LDA gives costibite (cobalt antimony sulfide) (at 7.5 gigapascals) a DOS within ~0.2 eV of EF of 0.165 states/eV per atom.

PBEsol predicts that Sc2InBi3 [P-6m2, no. 187] has a DOS within ~0.2 eV of EF of 0.516 states/eV per atom.